r²SCAN+rVV10 predicts that As3 Sn4 in R3m has a charge-current spin polarization P_j (majority spin positive) of 0.00 %, a v_F (rms) of 7.28 10⁵ m/s, a smallest principal plasma frequency of 3.86 eV, an electron mean free path–resistivity product λρ_0 of 21.4 10⁻¹⁶ Ω m², a product of bulk resistivity and mean free path along the most favourable axis of 15.7 10⁻¹⁶ Ω m² and a ρ_0λ along the worst transport axis of 26.2 10⁻¹⁶ Ω m².

r2SCAN meta-GGA predicts that Al2 Au4 Ca1 in I4/mmm has a charge-current spin polarization P_j (majority spin positive) of 0.00 %, a smallest principal plasma frequency of 4.97 eV, a free-carrier plasma frequency along the direction where it is highest of 5.94 eV, an electron mean free path–resistivity product λρ_0 of 14.3 10⁻¹⁶ Ω m², a product of bulk resistivity and mean free path along the most favourable axis of 12.8 10⁻¹⁶ Ω m² and a ρ_0λ along the worst transport axis of 18.7 10⁻¹⁶ Ω m².

r²SCAN+rVV10 gives alpha-PdBi2 a charge-current spin polarization P_j (majority spin positive) of 0.00 %, a v_F (rms) of 8.04 10⁵ m/s, a smallest principal plasma frequency of 4.28 eV, an electron mean free path–resistivity product λρ_0 of 17.1 10⁻¹⁶ Ω m², a product of bulk resistivity and mean free path along the most favourable axis of 15.2 10⁻¹⁶ Ω m² and a ρ_0λ along the worst transport axis of 22.2 10⁻¹⁶ Ω m².

r2SCAN meta-GGA gives Pd4Cu in I4/m a charge-current spin polarization P_j (majority spin positive) of 24 %, a smallest principal plasma frequency of 4.46 eV, a free-carrier plasma frequency along the direction where it is highest of 4.52 eV, an electron mean free path–resistivity product λρ_0 of 11.1 10⁻¹⁶ Ω m², a product of bulk resistivity and mean free path along the most favourable axis of 10.5 10⁻¹⁶ Ω m² and a ρ_0λ along the worst transport axis of 11.4 10⁻¹⁶ Ω m².

r2SCAN meta-GGA gives C4 Rh1 Sc3 in C2/m a charge-current spin polarization P_j (majority spin positive) of 0.00 %, a smallest principal plasma frequency of 1.41 eV, a free-carrier plasma frequency along the direction where it is highest of 2.56 eV, an electron mean free path–resistivity product λρ_0 of 42.4 10⁻¹⁶ Ω m², a product of bulk resistivity and mean free path along the most favourable axis of 29.6 10⁻¹⁶ Ω m² and a ρ_0λ along the worst transport axis of 87.7 10⁻¹⁶ Ω m².

r2SCAN meta-GGA gives Co3 Ge2 Si1 in P1 a charge-current spin polarization P_j (majority spin positive) of 0.00 %, a smallest principal plasma frequency of 0.89 eV, a free-carrier plasma frequency along the direction where it is highest of 0.94 eV, an electron mean free path–resistivity product λρ_0 of 93.8 10⁻¹⁶ Ω m², a product of bulk resistivity and mean free path along the most favourable axis of 88.8 10⁻¹⁶ Ω m² and a ρ_0λ along the worst transport axis of 102.1 10⁻¹⁶ Ω m².

r2SCAN meta-GGA predicts that Hf1 N1 Ta2 in P4/nmm has a charge-current spin polarization P_j (majority spin positive) of 0.00 %, a smallest principal plasma frequency of 3.79 eV, a free-carrier plasma frequency along the direction where it is highest of 5.19 eV, an electron mean free path–resistivity product λρ_0 of 11.3 10⁻¹⁶ Ω m², a product of bulk resistivity and mean free path along the most favourable axis of 10.0 10⁻¹⁶ Ω m² and a ρ_0λ along the worst transport axis of 15.6 10⁻¹⁶ Ω m².

r2SCAN meta-GGA gives Ag1 Ga1 Pt2 in P4/mmm a charge-current spin polarization P_j (majority spin positive) of 0.00 %, a smallest principal plasma frequency of 6.62 eV, a free-carrier plasma frequency along the direction where it is highest of 7.59 eV, an electron mean free path–resistivity product λρ_0 of 12.2 10⁻¹⁶ Ω m², a product of bulk resistivity and mean free path along the most favourable axis of 9.9 10⁻¹⁶ Ω m² and a ρ_0λ along the worst transport axis of 13.9 10⁻¹⁶ Ω m².